DFT results

W3Re (Immm, orthorhombic), -0.8% [010] uniaxial strain; SCAN; average DOS within approximately ±0.2 eV of the Fermi level: 0.580 states/eV per atom; mean carrier speed at the Fermi energy: 6.732 10⁵ m/s
BiIn2GaSe6 (R3, rhombohedral), sheared by +3.6% between the [11-20] and [0001] axes; PET-OMat-S (machine-learned potential); strain energy: 1.577 meV/atom; shear component of the stress tensor: 0.525 GPa
SiGe (R3m, rhombohedral); BLYP (remark: doubtful: it includes the strain energy of another functional's geometry); ΔEf: 0.10 eV/atom
MnNi2 (I4/mmm, tetragonal); rev-vdW-DF2 (remark: not the ground state); volume per atom: 10.5 A^3/atom
MnFe2Ni (P4mm); PBE; unit-cell parameter a: 2.469 Å; cell parameter along the c axis: 7.097 Å; D_calc: 8.646 g/cm³; mean nearest-neighbor separation: 2.435 Å
In2Te5 (I4/m, tetragonal); PBE; hole effective mass mh* harmonically averaged over directions: 0.454 m0
HfSn3Se6S2, atomically thin sheet; optB86b-vdW (remark: doubtful: the gap is so narrow that the bands may be inverted); hole effective mass mh* harmonically averaged over directions: 0.448 m0
MgCdTe2 (R3m, rhombohedral), (0001)-plane biaxial strain: -0.75%; PET-OMat-S (machine-learned potential); strain energy: 0.748 meV/atom; average in-plane stress (tensile positive): -0.454 GPa